Simulation summary

* H interstitial near the interface of pseudomorphic Al₀.₂₅Ga₀.₇₅N with GaN(0001), 5.3 Å into the GaN from interface 1, the Ga face, (0001), of GaN against Al0.25Ga0.75N, bonded to 1 N at charge +1, bonded to 3 Ga at charge -1, Fermi level at the VBM of GaN, against H2 molecules: HSE06 (remark: one site in one model; its depth differs with its charge; not checked against measurements) formation energy (q = +1) -0.71 eV